Q: What does r²SCAN give for a neutral Zn vacancy defect (VZn) (next to 6 Sc, 3 Zn and 2 Zr) in Zn₂Zr₃Sc₂ (R3m) (28 atoms/cell)?
A: The density of states within about 0.4 eV of the Fermi level is 0.768 states/eV per atom.

Q: What does r²SCAN give for Nb substituting for Ta (NbTa) (site 1 of 2) in MoTa₂Zr₂C₅ (Cm) (1-in-6 replacement)?
A: The density of states within about 0.4 eV of the Fermi level is 0.289 states/eV per atom.

Task: estimate the HSE06 result for a neutral C vacancy defect (Va_C) in AlV₄MgC₂ (P6̄m2) (32 atoms/cell).
Answer: density of states within about 0.4 eV of the Fermi level 0.505 states/eV per atom

Q: What does HSE03 give for AgIn3Sn2S8 (R3m) (remark: doubtful: the average over energy may be far from the value at the Fermi level itself, and can even change the other way)?
A: The density of states within about 0.4 eV of the Fermi level is 0.059 states/eV per atom.

Q: What does PBEsol give for Ni substituting for Cu (NiCu) in GaCuHf₄C₂ (P6̄m2) (1-in-4 replacement)?
A: The density of states within about 0.4 eV of the Fermi level is 0.469 states/eV per atom.

Q: What does HSE06 give for Ni substituting for Ga in Ta2GaC MAX phase (P63/mmc) (1 in 8)?
A: The density of states within about 0.4 eV of the Fermi level is 0.307 states/eV per atom.

Task: estimate the TM result for a neutral Cu vacancy defect (VCu) (10-fold site) in CuMgAs (P3m1) (54 atoms/cell) (remark: doubtful: the average over energy may be far from the value at the Fermi level itself, and can even change the other way).
Answer: density of states within about 0.4 eV of the Fermi level 0.095 states/eV per atom

Q: What does HSE06 give for InIr₄Se₈ (F4̄3m)?
A: The density of states within about 0.4 eV of the Fermi level is 0.482 states/eV per atom.

Q: What does SG4 give for Pb₂Ru₂YLaSi₂ (P1̄)?
A: The density of states within about 0.4 eV of the Fermi level is 0.429 states/eV per atom.

Q: What does LDA give for MoRbBr₆ (R3̄m)?
A: The density of states within about 0.4 eV of the Fermi level is 0.572 states/eV per atom, the spin polarisation near the Fermi level is 57.67 % and the largest spin moment on one atom is 0.869 μB.

Q: What does HSE06 give for a neutral Ru vacancy defect (VRu) (next to 6 Ru and 8 Ti) in Al₃Ru₈Ti₅ (P2/m) (32 atoms/cell)?
A: The density of states within about 0.4 eV of the Fermi level is 0.340 states/eV per atom.

Q: What does PBEsol give for Zr substituting for Ta (ZrTa) in Nb₂TaGe₆ (C222) (1-in-4 replacement)?
A: The density of states within about 0.4 eV of the Fermi level is 0.338 states/eV per atom.

Task: estimate the r²SCAN+SOC result for Hf substituting for Ba in Ba2Nb5O9 (P4/mmm) (1 in 4).
Answer: density of states within about 0.4 eV of the Fermi level 0.253 states/eV per atom

Task: estimate the WC result for Co10NiPtAl4 (Imm2).
Answer: density of states within about 0.4 eV of the Fermi level 1.195 states/eV per atom, spin polarisation near the Fermi level -64.06 % and largest spin moment on one atom 1.321 μB

Task: estimate the r²SCAN result for Sb substituting for Ge (SbGe) in Ru₂YGe₂ (I4/mmm) (1-in-10 replacement).
Answer: density of states within about 0.4 eV of the Fermi level 0.472 states/eV per atom

Task: estimate the LDA result for a neutral Cr vacancy defect (VCr) in CrZrB (P4/nmm) (24 atoms/cell).
Answer: density of states within about 0.4 eV of the Fermi level 0.811 states/eV per atom

Task: estimate the r²SCAN result for P substituting for N (PN) (site 5 of 5) in Zr₂Hf₆CN₇ (Pmmm) (1-in-14 replacement).
Answer: density of states within about 0.4 eV of the Fermi level 0.277 states/eV per atom

Task: estimate the TM result for a neutral Ge vacancy defect (VGe) (4-fold site) in AlIr₄Sr₂Ge₃ (P4̄m2) (30 atoms/cell).
Answer: density of states within about 0.4 eV of the Fermi level 0.397 states/eV per atom

Q: What does vdW-DF-C09 give for As substituting for Ge (AsGe) in Ga₃PtMg₃Ge₂ (P6̄2m) (8.33% As doping) (remark: doubtful)?
A: The density of states within about 0.4 eV of the Fermi level is 0.225 states/eV per atom.

Q: What does rVV10 give for ordered MoVS₃.₅Se₀.₅ (P3m1)?
A: The density of states within about 0.4 eV of the Fermi level is 0.249 states/eV per atom, the spin polarisation near the Fermi level is -34.81 % and the largest spin moment on one atom is 0.785 μB.

Q: What does HSEsol give for Fe substituting for Ni (FeNi) (site 2 of 2) in Al₄CuNi₂ (C2/m) (25% Fe doping)?
A: The density of states within about 0.4 eV of the Fermi level is 0.211 states/eV per atom.

Task: estimate the r²SCAN+SOC result for Sn substituting for In in Sc2Pd4ZnIn (R-3m) (1 in 4).
Answer: density of states within about 0.4 eV of the Fermi level 0.486 states/eV per atom

Q: What does HSE12 give for a neutral Hf-on-Au antisite in Hf4AuSnN2 (P-6m2) (32-atom cell)?
A: The density of states within about 0.4 eV of the Fermi level is 0.311 states/eV per atom.

Q: What does SOGGA give for neutral antisite Te on the Sn sublattice (TeSn) in SnLa₄PTe₂ (P2/m) (32 atoms/cell)?
A: The density of states within about 0.4 eV of the Fermi level is 0.429 states/eV per atom.